Calculations on rhombohedral tantalum vanadium nitride (Ta2VN3) (R32, no. 155) with PET-MAD-S 1.6 (machine-learned potential) yield a bulk modulus B0 of 338 GPa.